Task: estimate the PBEsol result for Ru4 cluster adsorbed on clean GaN(10-10) (most favorable adsorption geometry found, cluster unreacted with the surface) (remark: the same calculation in r2SCAN+rVV10 missed its lab check; a larger cell may hold a lower, longer shape).
Answer: binding energy per atom against isolated adatoms (positive if bound) 1.65 eV, energy to detach one atom as an isolated adatom 3.06 eV, energy per atom relative to the bulk metal 2.46 eV, binding energy per atom against free atoms (positive if bound) 5.31 eV and energy to split into adsorbed clusters of 2 and 2 atoms 1.77 eV

Task: estimate the rev-vdW-DF2 result for Sb_2/ML-MoS2 (ML = monolayer) (most favorable adsorption geometry found, cluster unreacted with the surface) (remark: the same calculation in r2SCAN+rVV10 missed its lab check; a cluster changed between flat and heaped in this method).
Answer: binding energy per atom against isolated adatoms (positive if bound) 1.35 eV, energy to detach one atom as an isolated adatom 2.70 eV and binding energy per atom against free atoms (positive if bound) 1.85 eV

Task: estimate the rev-vdW-DF2 result for Ru3 cluster adsorbed on clean MgO(100) (most favorable adsorption geometry found, cluster unreacted with the surface) (remark: the same calculation in r2SCAN+rVV10 missed its lab check).
Answer: binding energy per atom against isolated adatoms (positive if bound) 2.00 eV, energy to detach one atom as an isolated adatom 3.13 eV, energy per atom relative to the bulk metal 3.72 eV and binding energy per atom against free atoms (positive if bound) 3.44 eV

Task: estimate the r2SCAN+rVV10 result for 3-atom Ni nucleus on a Ta(110) substrate (most favorable adsorption geometry found, cluster unreacted with the surface) (remark: this method missed its lab check).
Answer: binding energy per atom against isolated adatoms (positive if bound) 0.07 eV, energy to detach one atom as an isolated adatom 0.13 eV, energy per atom relative to the bulk metal -0.18 eV and binding energy per atom against free atoms (positive if bound) 5.02 eV